Computed values

Mn4 O9 Ta2 (P-3c1) was studied in HSE06, where its κ-weighted median phonon MFP (HSE06, BTE, 300 K) equals 28.7 nm and its relative contribution of four-phonon processes to the scattering of heat-carrying modes at 300 K, from the Boltzmann transport equation with HSE06 equals 10.6 %. Within r2SCAN+rVV10, As1 La1 P4 (P21/m) is found to have a mass per unit volume of 4.12 g/cm3, a formation energy with respect to competing phases of 9 meV atom⁻¹ and a cohesive energy (E_coh) of 4.25 eV/atom. Cs2 S2 (Immm) was studied in r2SCAN, where its E_form equals -1.13 eV/atom. Cs3 La1 O6 Sb2 (P-3m1) was studied in r2SCAN+rVV10, where its lattice contribution to the thermal conductivity at 300 K, maximized over direction (Boltzmann equation, r2SCAN functional) equals 2.41 W/m-K. Within r2SCAN, Cu1 Li1 O1 (I4/mmm) (temperature: 300, carriers: holes, doping: 19) is found to have a P-wave modulus (AMSET input) of 128 GPa. Within r2SCAN+rVV10, Ag2HgSe2 (P21/c) is found to have a volume of 22.5 A^3/atom. Within r2SCAN with the coupling to phonons, As1 C4 Ti6 (Cmcm) is found to have a Sommerfeld coefficient γ (r2SCAN, SOC-corrected where applicable) of 6.22 mJ/(mol K²). Within r2SCAN, a Sn1 Y1 Zr1(0 0 1) slab (I4/mmm) is found to have an E_vac − E_F of 2.73 eV.